Q: What does PW6B95-D3(BJ)//ωB97X-D3(BJ) give for the reactant complex of the gas-phase reaction Al(CH3CH(CH3)O)(CH3)2 + Si(CH3)(OSiH3)3 → Al(CH3)3 + Si(OSiH3)3(OCH(CH3)2) (singlet; second reactant: a molecular model of a methyl; surface modeled: a low-k organosilicate) (remark: not checked against measurements)?
A: The ΔH_298 with respect to the isolated reactants is -93.5 kJ mol⁻¹.

Task: estimate the HSE06 on r²SCAN geometries result for an O atom (bonded to 2 In and 1 Zn; to 3 In and 1 Zn without the defect; 1.92 Å from the defect) at an O vacancy (charge +2; the missing O was bonded to 3 In and 1 Zn; nearest metals In at 2.1 Å, In at 2.4 Å, Zn at 2.5 Å, In at 2.8 Å and Zn at 3.1 Å) in amorphous oxide with a metal composition of In:Ga:Zn = 2:1:1 (remark: such values missed their lab check; a learned potential made the glass; includes a lasting rearrangement of the glass).
Answer: electric quadrupole coupling constant C_Q of the O-17 nucleus 4.81 MHz